Computed values

Compound, Space group, Case, Theory, Result
Ni₇Ta, No. 225, "neutral nickel antisite on the tantalum site, 32-site supercell", r2SCAN, maximum local spin moment 0.958 Bohr magnetons
CoRb₅TeO₂, No. 123, -, PBEsol+SOC, maximum local spin moment 1.732 Bohr magnetons; maximum magnitude of the site-projected orbital moment 0.025 Bohr magnetons